m-hafnium oxide, complex formed by Si on the Hf site and interstitial F (Si<sub>Hf</sub>–F<sub>i</sub>), ground-state structure at each charge state q by HSE (remark: not checked against measurements) => relaxation volume for q = -1, E<sub>F</sub> at the VBM 15.4 Å3, trace of the relaxation volume tensor for q = -1, E<sub>F</sub> at the CBM 15.3 Å3, biaxial strain coefficient of the formation energy ((001) plane, tensile strain positive) in charge state -1, Fermi energy at the valence-band maximum -168 meV/%, slope of defect formation energy vs. tensile strain, uniaxial stress along [100], charge -1, Fermi level at the valence band edge -129 meV/%
3C-SiC [F-43m], O on C's site next to a vacancy of C, in its lowest form at each charge by HSE (remark: not checked against measurements) => defect relaxation volume for q = 0 -1.8 Å3, min. slope of formation energy vs. (001) biaxial tensile strain across orientational variants of the defect, charge 0 -44 meV/%, upper bound over defect orientations of the formation energy change per unit tensile biaxial strain in the (001) plane, defect charge 0 73 meV/%, strain derivative of the defect formation energy for uniaxial stress along [110] (tensile strain positive), charge state 0, minimum over defect orientations -103 meV/%, highest slope of formation energy vs. tensile strain among defect orientations, uniaxial stress along [110], charge 0 179 meV/%
diamond cubic silicon [Fd-3m, #227], complex formed by a substitutional Al atom and interstitial Fe (Al<sub>Si</sub>–Fe<sub>i</sub>), ground-state structure at each charge state q by HSE => defect relaxation volume for q = 0 9.3 Å3, rate of change of formation energy with (001) in-plane biaxial tensile strain at charge 0 -72 meV/%, strain derivative of the defect formation energy for uniaxial stress along [110] (tensile strain positive), charge state 0, minimum over defect orientations -45 meV/%, highest slope of formation energy vs. tensile strain among defect orientations, uniaxial stress along [110], charge 0 -22 meV/%